Compound; Symmetry; System; Theory; Remark; Result
Pd_1 on Au(111); -; -; r2SCAN+rVV10; -; "distance to the nearest Au atom (at its lowest site) 2.62 Å; height above the clean surface's outermost atom (at its lowest site) 1.87 Å; Bader charge (at its lowest site) 0.07 e; magnitude of its Hirshfeld spin moment (at its lowest site) 0.00 μB; energy in the hcp hollow less that in the fcc hollow 0.089 eV"
solid Fe(C8H14NO)2 (C8H14NO has SMILES CC([O-])=CC(C)=NC(C)C); -; molecular crystal, space group Iba2, 4 formula units per primitive cell; r2SCAN+rVV10//rev-vdW-DF2; the same calculation in rev-vdW-DF2 missed its lab check on differences between like compounds; sublimation enthalpy at 298 K 141.3 kJ/mol
the reaction RuCl(CO)3* → Ru(CO)3* + Cl* on Al/Ru-terminated RuAl(110); -; -; harmonic transition-state theory on optB88-vdW//rev-vdW-DF2; the same calculation in rev-vdW-DF2 missed its lab check on barriers; "log10 of the forward rate constant in s⁻¹ (200 °C) 11.0; log10 of the forward rate constant in s⁻¹ (300 °C) 11.5; log10 of the forward rate constant in s⁻¹ (400 °C) 11.9; log10 of the backward rate constant in s⁻¹ (300 °C, per site at unit coverages) 12.2"
rutile titanium dioxide; -; Cr_Ti defect, charge 0, spin 1, about C2 symmetry, nucleus: Ti with 6 O at 1.85 to 2.09 Å, 3.55 Å from the atom with the most spin, mean of 2 alike; r2SCAN on HSE06 geometries; -; net spin on the atom (in its Voronoi cell) 0.012 electrons
O vacancy with added 2 F near the interface of SiO2 on Si(001) (model 3); -; 0.3 Å into the Si from interface 1; DFT (r2SCAN); "one site in one model; includes a wider rearrangement of the stack; not checked against measurements"; "binding energy (positive if bound) relative to 2 free F atoms (charge 0 before and after) 10.08 eV; binding energy (positive if bound) relative to 2 free F atoms (Fermi level at the VBM of Si) 10.08 eV; binding energy (positive if bound) relative to 2 free F atoms (Fermi level at mid-gap of Si) 10.08 eV; binding energy (positive if bound) relative to 2 free F atoms (Fermi level at the CBM of Si) 10.08 eV"
C on O's site near the interface of amorphous SiO2 on amorphous InGaZnO4 (model 2); -; 3.4 Å into the amorphous InGaZnO4 from interface 2; TASK; "one site in one model; includes a wider rearrangement of the stack; an unsure charge correction; its depth differs with its charge; the same calculation in HSE06 missed its lab check"; transition level above valence band of amorphous InGaZnO4 (+6/+4) 1.38 eV
a-In–Ga–Zn–O with cation ratio In:Ga:Zn = 3:2:1; -; "O atom (bonded to 3 In; 3.97 Å from the defect) at interstitial H (charge -1; as H on metal; nearest metals In at 1.9 Å, In at 2.2 Å, In at 2.7 Å, In at 2.8 Å and Ga at 2.9 Å)"; DFT (r2SCAN); "such values missed their lab check; a learned potential made the glass; usually not the lowest form at this charge"; "quadrupole coupling C_Q of ¹⁷O 4.43 MHz; field-gradient asymmetry η 0.46"
α-alumina; -; nearest-neighbor Zn_Al–V_O pair, in its lowest form at each charge; DD-r2SCAN; not checked against measurements; "relaxation volume (charge +1, Fermi level at the valence band top) 5.6 Å³; relaxation volume (charge +1, Fermi level at the conduction band bottom) 13.6 Å³; slope of the formation energy with tensile biaxial strain in the (001) plane (charge +1, Fermi level at the valence band top) -81 meV/%; slope of the formation energy with tensile strain under uniaxial stress along [100] (charge +1, Fermi level at the valence band top, minimum over orientations) -59 meV/%; slope of the formation energy with tensile strain under uniaxial stress along [100] (charge +1, Fermi level at the valence band top, maximum over orientations) 18 meV/%"
first transition state in the aqueous cleavage of the Si-O bond of Si(OH)2F-OH by HO2⁻ (keeping its O-O bond); -; "3 further explicit waters, etchant at 1 mol/L, associative path; at this point: Si-O forms"; ωB97M-V/SMD//B3LYP-D4; -; "Si-O Wiberg bond order (bond to the leaving group) 0.76; intrinsic atomic orbital charge on the central Si 1.94 e; intrinsic atomic orbital charge on the leaving O -0.94 e; Si-O Wiberg bond order (forming bond) 0.19"
clean (110) surface of tungsten; -; C atom (bonded to 3 H and Al, and to W of the surface) of intact adsorbed AlMe2(OiPr), coverage 0.88 per nm²; RPBE ΔSCF on r2SCAN+rVV10 geometries; "its lab check passed, but had no case like this; at best metastable, as a reacted form is lower"; core-level C 1s binding energy (from the Fermi level, calibrated to one measured line) 283.48 eV
TiSi2; Cmcm; interstitial Ru; DFT (r2SCAN); -; "Bader charge of Ru -2.79 e; magnetic moment of Ru 0 μB; relaxation volume 25.2 Å³; shortest Ru-Si distance 2.20 Å; shortest Ru-Ti distance 2.79 Å"
a-In–Ga–Zn–O with cation ratio In:Ga:Zn = 1:3:2; -; "O atom (bonded to 2 Ga and 1 Zn; to 2 Ga and 2 Zn without the defect; 1.65 Å from the defect) at an O vacancy (charge +2; the missing O was bonded to 2 Ga and 1 Zn; nearest metals Ga at 1.9 Å, Zn at 2.6 Å, Ga at 2.6 Å, Ga at 3.3 Å and Zn at 3.4 Å)"; HSE06 on r2SCAN geometries; "such values missed their lab check; a learned potential made the glass"; quadrupole coupling C_Q of ¹⁷O 5.70 MHz
monoclinic gallium oxide; -; nearest-neighbor In_Ga–V_O pair, in its lowest form at each charge; hybrid DFT (HSE06); "the pair may not be bound; not checked against measurements"; "lowest principal value of the elastic dipole (positive if it expands the crystal) (charge +2, Fermi level at the valence band top) 9.6 eV; middle principal value of the elastic dipole (positive if it expands the crystal) (charge +2, Fermi level at the valence band top) 16.6 eV; highest principal value of the elastic dipole (positive if it expands the crystal) (charge +2, Fermi level at the valence band top) 17.8 eV"
zircon (ZrSiO4); -; nearest-neighbor P_Si–V_Zr pair, charge 0, spin 1/2, about C1 symmetry, nucleus: Zr with 8 O at 2.12 to 2.28 Å, 4.22 Å from the atom with the most spin; DD-PBE0 on HSE06 geometries; this charge is never the stable one; "quadrupole coupling eQVzz/h of ⁹¹Zr 13.4 MHz; net spin on the atom (in its Voronoi cell) 0.000 electrons"
wet-etch step in which HCl in water breaks the Sn-O bond of the SnO2 cluster model Sn(OH)F2-OSn(OH)3; -; 3 further explicit waters, etchant at 1 mol/L, its parts already together, a path on which the metal first binds the new group; ωB97M-V/SMD//B3LYP-D4; "this method missed its lab check; the metal has fewer neighbors than in many solids, so may react far more easily than its film; the metal may hold too few waters; ωB97M-V's barriers on metals are below measured ones; forms with a further bridge, which can be much lower, were left out"; "Gibbs energy barrier at 25 °C (largest rise from the reactants or any minimum reached first) 57.0 kJ/mol; log10 of the Eyring rate per bond in s⁻¹ (25 °C, 1 mol/L of preassociated etchant) 2.8"
MgO; Fm-3m; Cr on Mg's site, charge +1, spin 3/2, about Oh symmetry, nucleus: O with 1 Cr at 2.02 Å and 5 Mg at 2.12 to 2.21 Å, 2.02 Å from the atom with the most spin, mean of 6 alike; DD-PBE0 on HSE06 geometries; -; "isotropic ¹⁷O hyperfine coupling a 1.25 MHz; axial ¹⁷O hyperfine coupling b (A∥ = a + 2b) 1.51 MHz; quadrupole coupling eQVzz/h of ¹⁷O -2.19 MHz; net spin on the atom (in its Voronoi cell) 0.022 electrons"